formula; symmetry; system; theory; refractive index at 589 nm with excitons; measured
Be2MgS2Se; Cc, #9; -; HSE06+BSE; 2.427; -
AlLu2O6Y; R-3, #148; in the unit cell of La2YAlO6; HSE06+BSE; 2.071; -
Ga2MgN4Si; I-42m, #121; -1.5% equibiaxial strain in (001); G0W0+BSE; 2.221; -
Ba4H4At3Cl; I4mm; -; HSE06+BSE; 2.277; -
ordered Mg0.25Zn0.75O; Cmmm, #65; -0.8% [100] uniaxial strain; HSE06+BSE; 2.088; -
normal spinel Al2MgO4; -; -1% [110] uniaxial strain; HSE06+BSE; 1.775; unstrained Al2MgO4 (spinel, Fd-3m): refractive index 1.723 (at 589 nm, approximate value)
AlGa2N3; Imm2, #44; -; HSE06+BSE; 2.304; -
AlB3N4; P-43m, #215; uniaxial [111] strain of +3%, laterally clamped; HSE06+BSE; 2.160; -
C7Ge; P-43m, #215; -; HSE06+BSE; 2.556; -
Al2O4Sr; C2, #5; -; HSE06+BSE; 1.759; Al2O4Sr (P21): refractive index 1.649 (at 589 nm, least principal value)
rhombohedral AlLaO3; -; +2.4% equibiaxial strain in (10-10), other strain components zero; HSE06+BSE; 2.153; unstrained AlLaO3 (R-3c): refractive index 2 (single crystal, at 611 nm)
HfZrGe2O8; I-4m2; -3% biaxial strain in the (100) plane; HSE06+BSE; 2.061; -
thortveitite-type In2O7Si2; -; -0.8% [010] uniaxial strain; G0W0+BSE; 1.842; -
ordered SrBr1.5Cl0.5; P-4m2, #115; -; HSE06+BSE; 1.980; -
Lu2O2S; P-3m1, #164; in the unit cell of Sc2O2S; HSE06+BSE; 2.359; -
CaO6Sc2Sn; R3, #146; -; HSE06+BSE; 2.117; -
BrI2PZn3; Pm, #6; -; HSE06+BSE; 2.654; -
GaAl2P3; P3m1; -; HSE06+BSE; 3.260; -
4H-CSi; -; +1.6% [11-20] uniaxial strain; HSE06+BSE; 2.711; unstrained CSi (4H, P63mc): refractive index 2.712
α-N4Si3; P31c, #159; -; G0W0+BSE; 2.064; refractive index 2.1 (α, single crystal)
CN2Zn; R-3m, #166; -2.4% equibiaxial strain in (11-20), other strain components zero; HSE06+BSE; 2.265; -
MgSe; R3m, #160; +1.6% [1-100] uniaxial strain; HSE06+BSE; 2.407; unstrained MgSe (phase not stated): refractive index 2.42 (at 589 nm)
ordered Ga0.4Al0.6N; Imm2, #44; pressurized to 10 GPa; HSE06+BSE; 2.280; -
B3 BeSe; -; +1% equibiaxial strain in (001), other strain components zero; HSE06+BSE; 2.636; -